Simulation summary

With PBE, we obtain for Hg$_{5}$SSe$_{4}$ (R3m) (uniaxially strained by +2% along [0001], zero transverse strain) a calculated electronic band gap of 0.00 eV.
With PBEsol, we obtain for HfCr (P-6m2) a D$_{calc}$ of 11.15 g cm⁻³, a nearest-neighbor distance averaged over all atoms of 2.775 Å, a lattice constant a of 3.036 Å, a lattice constant c of 4.302 Å and an average distance from the Cr site to its 12 nearest neighbors of 2.905 Å.